Calculated properties

Compound  Space group  Theory  Crystal density [g/cm³]  Energy above the lowest-energy combination of other phases [meV/atom]  Energy of cohesion [eV/atom]
trigonal Lu10Bi2Pt2Sn7Ge3O42  P-3m1  r2SCAN  8.92  22  5.72